With r2SCAN+rVV10, we obtain for the reaction SiH2Cl* + H* → SiH2* + HCl(g) (elimination from an adsorbed fragment; the group's Cl leaves with the other site's H, and its Si atom bonds to that site) at two neighbouring rebonded atoms at a step's foot (Si-SiH2Cl and Si-H) on otherwise H-covered Si(001)-2×1 with rebonded SB steps (4.73 nm² cell) (remark: not checked against measurements) an E_act of 2.84 eV and a reverse activation barrier measured from the adsorbed final state of 0.96 eV. Calculations on the reaction [C2H3O2]* + MoCl5 → Cl* + [C2H3O2]MoCl4* at a full inhibitor layer of acetic acid (bound by AcOH → C2H3O2* + ½ H2; 7.4 per nm²) on clean W(110) (in-plane cell area 1.48 nm²) with r2SCAN+rVV10 (remark: not checked against measurements; the adsorbed precursor is ionized, so this holds only at about one per cell) yield an activation energy E_a referenced to the adsorbed state of 2.88 eV. With r2SCAN+rVV10, we obtain for the reaction PH3(g) → PH2* + H* (dissociative adsorption) at two bonded surface atoms (bare Ge and bare Ge) on otherwise hydrogen-covered silicon (110) surface (in-plane supercell area 1.25 nm²) (remark: this method missed its lab check on barriers) an E_a (relative to the adsorbed state) of 0.75 eV, an E_TS relative to separated reactants of -0.14 eV and a reverse barrier of 1.59 eV. With RPBE//r2SCAN+rVV10, we obtain for the reaction Ga-O-H* + Hf(NMe2)4 → Ga-O-Hf(NMe2)3* + HNMe2 (next cycle's ligand exchange; following O-H* + GaMe3 → O-GaMe2* + CH4 and then O-GaMe2* + H2O → O-GaMe(OH)* + CH4 and then O-GaMe(OH)* + H2O → O-Ga(OH)2* + CH4; the grafted Ga is bonded to one O and one OH of the surface) on α-cristobalite SiO₂(101) with 4.9 single Si-OH groups per nm² (in-plane supercell area 1.63 nm²) (remark: r2SCAN+rVV10 missed its lab check on barriers; a barrierless path may exist; a lower path may exist; other bonds change too) a barrier height with respect to the start of the path of 0.38 eV, an E_TS relative to separated reactants of -0.06 eV, a reverse activation barrier measured from the adsorbed final state of 0.83 eV and a max(E_j − E_i) over all states i and later states j of the reaction path, including the desorbed state of 0.54 eV. With r2SCAN+rVV10, we obtain for the reaction MoOCl4 → MoCl4* + O* at a full inhibitor layer of acetylacetone (enol) (bound by Hacac → C5H7O2* + ½ H2; 3.3 per nm²) on clean Mo(110) (in-plane cell area 1.54 nm²) (remark: not checked against measurements; from a constrained structure, not a true saddle; the adsorbed precursor is ionized, so this holds only at about one per cell; the inhibitors move aside, over an unknown barrier) an activation energy E_a referenced to the adsorbed state of 0.66 eV. With r2SCAN+rVV10, we obtain for the reaction O-H* + butanal → O-(butanal·H)* on non-crystalline Al₂O₃ with 7.2 surface OH groups per square nanometer (in-plane cell area 1.11 nm²) (remark: this method missed its lab check on barriers; includes a surface proton's move; one patch of a glass that a learned potential made; other bonds change too; the slab has a lower form) an activation energy E_a referenced to the adsorbed state of 1.01 eV. Calculations on the reaction Sn (adatom) + Ge (top layer) → Sn (top layer) + Ge (adatom) (an adatom's exchange into the top layer) on bare Ge(001)-2×1 surface (in-plane supercell area 2.56 nm²) with r2SCAN+rVV10 (remark: not checked against measurements; its electronic state is in doubt) yield an E_act of 0.74 eV and a reverse barrier of 0.36 eV. Calculations on the etch step (*N)2(*NH)Si(SH) + H2O(g) → (*N)2Si(OH)(SH)···*NH2 (H2O adding across the Si-N back bond (to *NH)) on β-Si3N4(0001) with 6.0 NH2 and 6.0 NH per nm² (1.50 nm² cell) with HSE06-D3(BJ)//r2SCAN+rVV10 (remark: r2SCAN+rVV10 missed its lab check on barriers) yield a forward barrier from the adsorbed state of 1.88 eV, a TS energy relative to isolated reactants of 1.48 eV and a reverse barrier of 0.68 eV. With rev-vdW-DF2//r2SCAN+rVV10, we obtain for the reaction Hf(OtBu)4 → Hf(OtBu)3* + OtBu* (Hf(OtBu)4 = tetrakis(tert-butoxo)hafnium) on non-crystalline Ta₂O₅ with 4.7 surface OH groups per square nanometer (in-plane cell area 1.27 nm²) (remark: r2SCAN+rVV10 missed its lab check on barriers; crowded by its periodic images; one patch of a glass that a learned potential made; the slab has a lower form) an activation energy E_a referenced to the adsorbed state of 0.72 eV and an E_TS relative to the separated reactants of -1.30 eV. Calculations on the etch step (*Ge)2(*GeH)GeH + HF(g) + NH3(g) → (*Ge)2(*GeH)GeF + H2(g) + NH3(g) (HF replacing H, with NH3 as the proton's relay) on Ge(100)-(2×1), with one H on each dimer atom (1.28 nm² cell) with HSE06-D3(BJ)//r2SCAN+rVV10 (remark: r2SCAN+rVV10 missed its lab check on barriers) yield a forward barrier from the adsorbed state of 1.34 eV, a TS energy relative to isolated reactants of 0.41 eV and an E(TS) − E(adsorbed products) of 1.11 eV. With optB88-vdW//r2SCAN+rVV10, we obtain for the reaction OH* + BuSH → SBu* + H2O (BuSH = butanethiol) on amorphous MoO3 with 4.1 OH per nm² (a model of molybdenum's native oxide) (1.46 nm² cell) (remark: r2SCAN+rVV10 missed its lab check on barriers; one patch of a glass that a learned potential made) an activation energy E_a referenced to the adsorbed state of 0.93 eV and an E_TS relative to the separated reactants of -0.10 eV. With HSE06-D3(BJ)//r2SCAN+rVV10, we obtain for the reaction O-H* + Ru(acac)3 → O-Ru(acac)2* + Hacac (Ru(acac)3 = tris(acetylacetonato)ruthenium) on amorphous WO3 with 4.1 OH per nm² (a model of tungsten's native oxide) (1.46 nm² cell) (remark: r2SCAN+rVV10 missed its lab check on barriers; a higher saddle may lie on the way; an unconfirmed saddle; one patch of a glass that a learned potential made) an activation energy E_a referenced to the adsorbed state of 0.49 eV and an E_TS relative to the separated reactants of -0.97 eV. With rev-vdW-DF2 on r2SCAN+rVV10 geometries, we obtain for the reaction B-N + HF → B-F + H-N of one molecule with one B-N bond in H-containing amorphous SiBCN (8 at.% H, simulated as Si₂₈B₂₄N₅₄C₈H₁₀) (local environment of one typical 1.46 Å bond: 3 N around the attacked B, 1 B and 2 Si around the leaving N, whose remaining bonds make 81° and 83° with that bond) (remark: barely checked against measurements; the glass is a bond-switching model; this glass's gap and easiest reactions may be those of defects; probably about 0.2 eV too low, to judge by coupled cluster on molecules; the highest of 2 saddles; next to no barrier is left with zero-point energy; a higher saddle may lie on the way) an E_a (from the molecule's lowest state next to the bond) of 0.02 eV. With r2SCAN+rVV10, we obtain for the reaction O-H* + Ta(NMe2)5 → O-Ta(NMe2)4* + HNMe2 (first ligand exchange) on non-crystalline HfO₂ with 6.7 surface OH per nm² (in-plane supercell area 1.19 nm²) (remark: this method missed its lab check on barriers; a barrierless path may exist; a more strongly bound state lies off this path; one patch of a glass that a learned potential made) an E_a (relative to the adsorbed state) of 0.15 eV. With r2SCAN+rVV10, we obtain for the reaction HfCl4 → HfCl3* + Cl* on OH-terminated wurtzite ZnO(0001) with a bridging hydroxyl density of 5.6 nm⁻² (in-plane cell area 1.08 nm²) (remark: this method missed its lab check on barriers; includes a rearrangement of the surface; the polar slab has an unscreened field) an activation energy E_a referenced to the adsorbed state of 0.49 eV. Calculations on the reaction OctPO3H2 → C8H18O3P* + H* (by C-H scission; OctPO3H2 = octylphosphonic acid) on clean Cu(111) (in-plane cell area 1.48 nm²) with r2SCAN+rVV10 (remark: this method missed its lab check on barriers; crowded by its periodic images) yield an activation energy E_a referenced to the adsorbed state of 1.62 eV and an E_TS relative to the separated reactants of -0.24 eV. Calculations on the reaction O-H* + Sn(NMe2)4 → O-Sn(NMe2)3* + HNMe2 (first ligand exchange) on hydroxylated rutile SnO₂(110) with 4.7 terminal OH and 4.7 bridging OH per nm² (in-plane supercell area 1.29 nm²) with rev-vdW-DF2//r2SCAN+rVV10 (remark: r2SCAN+rVV10 missed its lab check on barriers; a barrierless path may exist; sensitive to the slab's thickness) yield an E_a (relative to the adsorbed state) of -0.11 eV and an E_TS relative to separated reactants of -0.92 eV. With r2SCAN+rVV10, we obtain for the reaction benzotriazole → C6H5N3* (with its ring open) on bare Ru(0001) (1.01 nm² cell) (remark: this method missed its lab check on barriers) an activation energy E_a referenced to the adsorbed state of 0.22 eV and an E_TS relative to the separated reactants of -2.93 eV. Calculations on the reaction butanal → butanal* (bound by its C and its O) on Cu₂O(100) with 5.6×10¹⁴ cm⁻² bridging OH (copper native oxide model) (in-plane cell area 1.43 nm²) with HSE06-D3(BJ)//r2SCAN+rVV10 (remark: r2SCAN+rVV10 missed its lab check on barriers) yield an activation energy E_a referenced to the adsorbed state of 1.05 eV and an E_TS relative to the separated reactants of 0.30 eV. With RPBE//r2SCAN+rVV10, we obtain for the reaction O-H* + MoO2Cl2 → O-MoO2Cl* + HCl (first ligand exchange) on hydroxylated monoclinic ZrO₂(-111) with 4.5×10¹⁴ cm⁻² bridging OH groups (in-plane supercell area 1.33 nm²) (remark: r2SCAN+rVV10 missed its lab check on barriers) an E_a (relative to the adsorbed state) of 0.14 eV, an E_TS relative to separated reactants of -0.37 eV, a reverse activation barrier measured from the adsorbed final state of 0.41 eV and a max(E_j − E_i) over all states i and later states j of the reaction path, including the desorbed state of 0.14 eV. Calculations on the reaction O-H* + Ru(dmbd)(CO)3 → O-Ru(CO)3(dmbd·H)* (Ru(dmbd)(CO)3 = tricarbonyl(2,3-dimethylbutadiene)ruthenium) on Co native oxide surface model: wurtzite CoO(0001), 5.7 OH/nm², all bridging (in-plane cell area 1.40 nm²) with r2SCAN+rVV10 (remark: this method missed its lab check on barriers; a lower path may exist) yield an activation energy E_a referenced to the adsorbed state of 1.68 eV and an E_TS relative to the separated reactants of 0.89 eV. With r2SCAN+rVV10, we obtain for the reaction O-H* + ZrCl4 → O-ZrCl3* + HCl (first ligand exchange) on hydroxylated β-Ga₂O₃(010) with a terminal-OH coverage of 5.8 per nm² and a bridging-OH coverage of 5.8 per nm² (in-plane supercell area 1.37 nm²) (remark: this method missed its lab check on barriers; other bonds change too) an E_a (relative to the adsorbed state) of 0.86 eV, an E_TS relative to separated reactants of -1.59 eV, a reverse activation barrier measured from the adsorbed final state of 0.35 eV and a max(E_j − E_i) over all states i and later states j of the reaction path, including the desorbed state of 0.98 eV. Calculations on the reaction Si-CH3 + H2O → Si-OH + CH4 of one molecule with one Si-CH3 bond in non-crystalline SiCN hydrogenated to 39 at.% H (cell formula Si₃₆N₂₂C₂₈H₅₄) (for the bond that gave the lowest TS in the search) with PBE0-D3(BJ) on r2SCAN+rVV10 geometries (remark: barely checked against measurements; the glass is a bond-switching model; probably about 0.2 eV too low, to judge by coupled cluster on molecules) yield an E_a (from the molecule's lowest state next to the bond) of 2.00 eV. With HSE06-D3(BJ)//r2SCAN+rVV10, we obtain for the reaction PH2* → PH* + H* (decomposition of an adsorbed fragment; the group's H moves to a surface Si atom that is three or more bonds from its site, and its P atom bonds to a surface Si atom that is two bonds from its site) at the two atoms of one dimer (Si-PH2 and Si-H) on otherwise clean Si(001)-2×1, with one C atom just under the site (2.36 nm² cell) (remark: r2SCAN+rVV10 missed its lab check on barriers) a reaction barrier starting from an intermediate, E_act of 0.88 eV and a reverse barrier of 2.07 eV. Calculations on the reaction Hacac → acac* + H* (by O-H scission; Hacac = acetylacetone (enol)) on clean Pt(111) (in-plane cell area 1.07 nm²) with RPBE//r2SCAN+rVV10 (remark: r2SCAN+rVV10 missed its lab check on barriers; its electronic state is in doubt) yield an activation energy E_a referenced to the adsorbed state of 0.51 eV and an E_TS relative to the separated reactants of 1.07 eV. Calculations on the reaction O-H* + Ge2H6 → O-GeH2(GeH3)* + H2 on amorphous Si2N2O with 1.7 NH2, 3.4 OH and 3.4 NH per nm² (1.18 nm² cell) with ωB97M-V//r2SCAN+rVV10 (remark: r2SCAN+rVV10 missed its lab check on barriers; its edge-sharing tetrahedra may be unusually reactive; one patch of a glass that a learned potential made; the slab has a lower form) yield an activation energy E_a referenced to the adsorbed state of 1.91 eV and an E_TS relative to the separated reactants of 1.35 eV. With rev-vdW-DF2//r2SCAN+rVV10, we obtain for the reaction C3H8(g) → CH(CH3)2* + H* (dissociative adsorption; CH(CH3)2 goes to the Al rest atom and H to the Al adatom) at an adatom and the nearest rest atom (bare Al and bare Al) on clean AlN(0001)-2×2 with Al adatoms (1.00 nm² cell) (remark: r2SCAN+rVV10 missed its lab check on barriers) an E_a (relative to the adsorbed state) of 1.01 eV, an E_TS relative to separated reactants of 0.76 eV, a reverse barrier of 1.24 eV and an energetic span of the reaction path (largest rise from any state to a later one) of 1.01 eV. Calculations on the reaction [C4H9O3P]H* + MoF6 → [C4H9O3P]MoF5* + HF at a full inhibitor layer of butylphosphonic acid (bound by BuPO3H2 → PC4H10O3* + ½ H2; 5.6 per nm²) on TiN (100), bare (in-plane cell area 1.78 nm²) with r2SCAN+rVV10 (remark: not checked against measurements; from a constrained structure, not a true saddle; its electronic state is in doubt; the adsorbed precursor is ionized, so this holds only at about one per cell) yield an activation energy E_a referenced to the adsorbed state of 3.90 eV. Calculations on the reaction BH3(g) → BH2* + H* (dissociative adsorption) at the two atoms of one dimer (bare Si and bare Si) on clean 2×1-reconstructed Si(001) surface with one As impurity just beneath the reaction site (in-plane supercell area 2.36 nm²) with RPBE//r2SCAN+rVV10 (remark: r2SCAN+rVV10 missed its lab check on barriers) yield an E_a (relative to the adsorbed state) of 0.11 eV, an E_TS relative to separated reactants of -1.34 eV and a reverse barrier of 0.08 eV.